Calculated properties

When the reaction OH* + EtOH → OEt* + H2O (surface group's replacement) on α-cristobalite SiO2(101) with a single-silanol density of 4.9 nm⁻² (1.63 nm² supercell) is calculated with transition-state theory on rev-vdW-DF2//r2SCAN+rVV10 (remark: not checked against measurements), the log10(k_f/s⁻¹) at 300 °C starting from the adsorbed pre-reaction complex is 0.6 and the log10(k_f/s⁻¹) at 400 °C starting from the adsorbed pre-reaction complex is 2.3.